Computed values

| Compound | Space group | Case | Theory | Remark | E_f [eV per atom] |
|---|---|---|---|---|---|
| LiSr2ReO6 | I4/m | - | SevenNet-l3i5 (machine-learned potential) | - | -2.34 |
| Cu6PtPd | Fm-3m, no. 225 | - | PBE | - | -0.12 |
| Ga4TeSe3 | P3m1, no. 156 | - | PBEsol+D3 | doubtful: it includes the strain energy of another functional's geometry | -0.48 |
| hexagonal antiperovskite Ba3NBi | - | - | RPBE | - | -0.70 |
| LiSbSeS | Cc, no. 9 | - | LAK | doubtful: it includes the strain energy of another functional's geometry | -0.69 |
| GaAgKCsF6 | F-43m, no. 216 | - | PBE | - | -2.42 |
| Ga3PAsSb | Cm, no. 8 | - | r2SCAN+D3(BJ) | doubtful: it includes the strain energy of another functional's geometry | -0.34 |
| NiZrGeSi | Pm, no. 6 | - | PBE | doubtful: it includes the strain energy of another functional's geometry | -0.37 |
| PdPtGe2 | Pmn21, no. 31 | - | MACE-MPA-0 (machine-learned potential) | - | -0.48 |
| Ti3Pb2SrO9 | P4mm, no. 99 | - | PBE | - | -2.60 |
| Ga3InCu4O8 | P2/m, no. 10 | - | rVV10 | doubtful: it includes the strain energy of another functional's geometry | -1.37 |
| HgCd4STe4 | Imm2, no. 44 | - | PBEsol | - | -0.34 |
| ZnMgGeO4 | Imma, no. 74 | - | MACE-MPA-0 (machine-learned potential) | - | -2.03 |
| WMoTe4 | Pmma | sheet, 1 layer | PBEsol | doubtful: it includes the strain energy of another functional's geometry | -0.05 |
| BiSbSe2Te | R3m, no. 160 | - | LDA | doubtful: it includes the strain energy of another functional's geometry | -0.22 |
| WCTe | Cmc21, no. 36 | 2D form, 1 monolayer | LDA | doubtful: it includes the strain energy of another functional's geometry | 0.57 |
| Al2In2S5O | C2, no. 5 | - | WC | doubtful: it includes the strain energy of another functional's geometry | -1.12 |
| AlGaNAs | P3m1, no. 156 | - | MACE-MPA-0 (machine-learned potential) | - | -0.34 |
| HZO | Pc, no. 7 | - | PBEsol | - | -3.59 |
| AlGa2InO6 | Cm, no. 8 | - | r2SCAN+D4 | - | -2.34 |
| AlSc2YN4 | I-4m2, no. 119 | - | MACE-MPA-0+D3(BJ) (machine-learned potential) | - | -1.67 |
| SnGe3O8 | C2/m, no. 12 | - | PBE | - | -1.59 |
| Si10C8SnGe | P1, no. 1 | - | BLYP | doubtful: it includes the strain energy of another functional's geometry | 0.27 |
| Sn3GeTeS3Se4 | - | 2D form | LDA | - | -0.24 |